MgFeIr2(110) [Fm-3m]
functional: PET-MAD, on structures that it relaxed and DFT didn't
remark: on (110), next to Fe, Ir and Mg
MLIP energy of adjacent coadsorbed N2 fragments (MLIP-relaxed structures): 0.02 eV